Simulation summary

compound & theory & remark & decadic logarithm of the fraction of reactive collisions in the infinite-pressure limit at 100 °C & decadic logarithm of the fraction of reactive collisions in the infinite-pressure limit at 200 °C & decadic logarithm of the fraction of reactive collisions in the infinite-pressure limit at 300 °C & decadic logarithm of the fraction of reactive collisions in the infinite-pressure limit at 400 °C \\
\hline
vapor-phase ligand metathesis of GeCl$_4$ with SiH$_2$I$_2$ giving GeCl$_3$I and SiH$_2$ClI & transition-state theory with Eckart tunneling on ωB97M-V//ωB97X-D3(BJ) & not checked against measurements & -26.3 & -21.9 & -19.0 & -17.0 \\